formula & case & method & remark & isotropic ⁶⁷Zn hyperfine coupling [MHz] & principal ⁶⁷Zn hyperfine value (smallest in size) [MHz] & principal ⁶⁷Zn hyperfine value (middle in size) [MHz] & principal ⁶⁷Zn hyperfine value (largest in size) [MHz] \\
\hline
amorphous Ga-Zn oxide (Ga:Zn = 1:2) & Zn atom (neighbours O at 1.95, 1.97 and 2.02 Å; nearest metal Zn at 2.59 Å; 1.95 Å from the defect) with the most spin in its sphere at an O vacancy holding one H (charge 0; as H on metal; the missing O was bonded to 1 Ga and 3 Zn; nearest metals Zn at 1.7 Å, Zn at 2.0 Å, Zn at 2.1 Å, Ga at 2.2 Å and Zn at 3.3 Å) & LAK on r²SCAN geometries & not checked against measurements; a learned potential made the glass; the isotropic part lacks core polarization; this form is never the stable one in HSE06 & 315 & 303 & 306 & 336 \\